Computed values

With PBE+D3(BJ), we obtain for a sheet of NbMoSe4 (Pmma) (1 layer) a work function of 5.45 eV.
Calculations on a nanosheet of MoSeTe with PBEsol yield a work function of 4.78 eV.
With PBEsol, we obtain for the (100) In2GaNSb2 surface (No. 119) (4.1 Å film) (remark: doubtful) a work function of 4.31 eV.
With PBEsol, we obtain for the (010) surface of TiPdSi2 (P21/m) (7.1 Å film) a work function of 4.58 eV.
Calculations on a film, in (0001) orientation, of tellurium (Te) (about 12 Å thick, with S for the outermost Te) with r2SCAN+D3(BJ) (remark: doubtful) yield a work function of 6.35 eV.
With PBEsol, we obtain for the (11-20) PdNi surface (No. 166) (4.0 Å film) a work function of 4.75 eV.
Calculations on the (11-20) surface of TaSiC2 (P63mc) (4.8 Å film) with RPBE yield a work function of 4.05 eV.
Calculations on the (010) surface of Hf3TiN2 (Amm2) (3.7 Å film) with PBEsol yield a work function of 3.82 eV.
With PBEsol, we obtain for a nanosheet of TiMoS4 (No. 8) (1 layer) a work function of 6.24 eV.
With revPBE, we obtain for the (0001) hcp copper surface (No. 194) (14.9 Å film) a work function of 4.68 eV. Experiment gives Cu (Fm-3m) a work function of 4.48 eV (clean surface).
Calculations on the (111) alpha-wolfram surface (7.3 Å film) with PBEsol yield a work function of 4.37 eV. Experiment gives it a work function of 4.6 eV ((111) face, clean substrate before CO adsorption).
With PW91, we obtain for the (111) L12 Ag3Au surface (No. 221) (9.6 Å film) a work function of 4.62 eV.